DFT results

0.5 ML O(3-fold hollow)/Mo(110)-(2×1), surface Mo atom (bonded to O and 10 Mo, and to O of the adsorbate; 1.1 Å below the adsorbate-free surface's top heavy atom; one of 2 alike) beside intact adsorbed Si(OEt)4, coverage 0.89 × 10¹⁴ cm⁻² by PBEsol ΔSCF on r2SCAN+rVV10 geometries (remark: its lab check passed, but had no case like this; at best metastable, as a reacted form is lower) => Mo 3d5/2 binding energy (referenced to the Fermi level, calibrated to one measured line) 228.07 eV, Mo 3d5/2 relative binding energy (substrate line set to zero) 0.17 eV